DFT results

With PBEsol on HSE06 geometries, we obtain for Ta on Zr's site next to Y on Zr's site in monoclinic ZrO2 (space group P21/c) (charge -1, spin 1/2, about C1 symmetry, nucleus: Zr with 7 O at 2.01 to 2.31 Å, 3.93 Å from the atom with the most spin) (remark: hardly checked against measurements for such a metal; the isotropic part is numerically unsure by about 3 MHz; the isotropic part lacks core polarization) an isotropic hyperfine parameter a for zirconium-91 of 5.83 MHz.
With DFT-HSE06, we obtain for a tantalum substitutional on hafnium (TaHf) in hafnium zirconate (space group Pc, no. 7) (polar orthorhombic phase, Hf and Zr in alternate (001) planes, charge -2, spin 1/2, about C1 symmetry, nucleus: Zr with 7 O at 2.04 to 2.25 Å, 3.4 Å from the atom with the most spin) (remark: hardly checked against measurements for such a metal; this charge is never the stable one; the isotropic part is numerically unsure by about 3 MHz; the isotropic part lacks core polarization) an isotropic hyperfine parameter a for zirconium-91 of -14.8 MHz.